Calculated properties

compound	symmetry	theory	reflectance at 58.4 nm by TDDFT [%]	reflectance at 30.4 nm by TDDFT [%]	depth of absorption at 58.4 nm by TDDFT [nm]	depth of absorption at 30.4 nm by TDDFT [nm]
Tc₃N₂	R-3m	r2SCAN	31.3	0.43	4.3	21.9